Calculated properties

Q: What does PBEsol give for 10H-ZnS (biaxially strained by +1.6% in the (10-10) plane, cell otherwise fixed)?
A: The E_strained − E_unstrained is 4.774 meV atom⁻¹ and the mean in-plane stress (negative in compression) is 2.661 GPa.

Q: What does PBEsol give for Hf3GeO8 (P2/m, No. 10) (external pressure of 3 GPa)?
A: The V/N is 11.5 Å³ per atom.